crystal & space group & theory & result \\
\hline
InZr$_{4}$Te$_{8}$ & R$\bar{3}$m, #166 & Ziman's formula (on r2SCAN's electron-phonon coupling, with PBEsol's spin-orbit correction) & rise of the phonon-limited resistivity with temperature at 300 K in r2SCAN, with any correction for spin-orbit coupling 0.346 % per K \\
Ba$_{2}$ZnIn$_{7}$ & P$\bar{4}$m2, #115 & r2SCAN+rVV10 & net magnetic moment 0.00 μB/atom \\
Li3YBi2 & P-3m1 & r2SCAN+rVV10 & mean linear thermal expansion at 300 K in the full quasi-harmonic approximation by r2SCAN 22.9 10⁻⁶/K; share of the positive part of the expansion at 300 K that modes with a negative Grüneisen parameter cancel, by r2SCAN 0.00 %; adiabatic warming under pressure at 300 K by r2SCAN with dispersion forces 10.94 K/GPa \\
Cd$_{2}$GeSe$_{4}$ & I$\bar{4}$2m, #121 & HSE06 hybrid DFT & net magnetic moment 0.00 μB/atom \\